Calculated properties

Compound	Symmetry	Theory	Result	experimental value
33R-SiC	R3m	LDA	reciprocal of the direction-averaged inverse hole effective mass 0.706 mₑ	SiC (6H, P63mc): hole mass 1 m_e (p-type, Hall measurements)
Zn2HgS3	No. 156	r2SCAN	E_form -0.68 eV/atom	-